Computed values

With r2SCAN, we obtain for BaSrCa2Ni [P4/mmm] an absorption of a small sphere in water (400 to 700 nm) of 38 μm²/μm³ and an absorption of a small sphere in water (700 to 1350 nm) of 7.5 μm²/μm³.
Calculations on Mg$_{2}$CuAu$_{8}$ [Immm, orthorhombic] with r2SCAN yield an absorption of a small sphere in water (400 to 700 nm) of 24 μm²/μm³ and an absorption of a small sphere in water (700 to 1350 nm) of 2.3 μm²/μm³.
With r2SCAN, we obtain for VFe$_{2}$Co [F-43m, cubic] an absorption of a small sphere in water (400 to 700 nm) of 8.7 μm²/μm³ and an absorption of a small sphere in water (700 to 1350 nm) of 4.3 μm²/μm³.
Calculations on Ni$_{5}$Zn$_{2}$Sb [I4/mmm, tetragonal] with r2SCAN yield an absorption of a small sphere in water (400 to 700 nm) of 23 μm²/μm³ and an absorption of a small sphere in water (700 to 1350 nm) of 4.4 μm²/μm³.